vapor-phase conversion of PtF₆ and SiH₂Cl₂ into PtHF₅ and SiHCl₂F by exchange of ligands by PBE0-D3(BJ)//ωB97X-D3(BJ) (remark: not checked against measurements; a species has a lower, rearranged form; strong spin-orbit coupling is left out) → ΔH of reaction at 298 K -237.1 kJ mol⁻¹
vapor-phase oxidative addition (OA) step IrH(CO)₃ + CH₃CH₂I → IrH(C₂H₅)I(CO)₃ by PBE0-D3(BJ)//ωB97X-D3(BJ) (remark: the same calculation in ωB97M-V missed its lab check on transition metals' reaction enthalpies) → ΔH of reaction at 298 K -111.2 kJ mol⁻¹